| compound | case | method | remark | F projectile depth at deepest penetration (from the topmost host atom, positive downward) [Å] | projectile–B distance of closest approach [Å] | projectile–N distance of closest approach [Å] | energy of the most energetic B recoil in the target [eV] | energy of the most energetic N recoil in the target [eV] |
|---|---|---|---|---|---|---|---|---|
| freestanding monolayer h-BN | one impact of a neutral 5 eV F atom, incident along the normal, aimed at a point 0.1 Å from the highest B atom, on a line that passes 0.10 Å from B at the top and 1.38 Å from N at the top, slab at 0 K | r2SCAN molecular dynamics | one trajectory, not a mean | -1.23 | 1.07 | 1.92 | 3.13 | 0.81 |